{"compound": "InPt2Y", "space_group": "P63/mmc, no. 194", "method": "DFT-r2SCAN", "reflectance (450 nm) [%]": 44, "reflectance (550 nm) [%]": 48, "reflectance (633 nm) [%]": 55, "reflectance (650 nm) [%]": 57}